{"formula": "monoclinic Sr₂PtO₈H₈", "sg": "P2₁/c", "xc": "r2SCAN", "E_above_hull [meV per atom]": 0.0, "atomization energy per atom [eV/atom]": 4.19, "mass per unit volume [g/cm³]": 4.64, "formation energy with SOC [eV/atom]": -1.523}
{"formula": "monoclinic KRbAsH", "sg": "Cm", "xc": "r2SCAN+rVV10", "mean atomic volume [A^3/atom]": 33.6}
{"formula": "NaFeTiS3", "sg": "P21/m", "xc": "r2SCAN", "VB1–VB2 splitting in the spin channel of the VBM [eV]": 0.00}
{"formula": "tetragonal Ir₂CrTa", "sg": "P4/mmm", "xc": "r2SCAN", "Cr–Ir nearest-neighbor distance [Å]": 2.73, "Ta–Ir nearest-neighbor distance [Å]": 2.73}